With DFT-r2SCAN, we obtain for Ta vacancy (V_Ta) in amorphous Ru50Ta50 (mean value over the sites sampled) (remark: not checked against measurements; a learned potential made the glass; only 2 sites gave a value; sites were chosen for an easy hop of the host's atom) a defect formation energy with the Ta chemical potential taken from bulk Ta of 2.92 eV.
With DFT-r2SCAN, we obtain for a free-standing (100) nanofilm (thickness 0.95 nm) of Mo [Im-3m] (thickness 6 ML, temperature 300 K, current direction [011]) (remark: not checked against measurements) a conductance per unit width in the ballistic limit of 11.0 G₀/nm, a Sharvin conductance per unit area of 0.901 ×10¹⁵ S/m², a ballistic conductance per unit area normalised by its bulk value of 0.783 and a CRTA conductivity divided by the bulk value at identical τ of 0.426.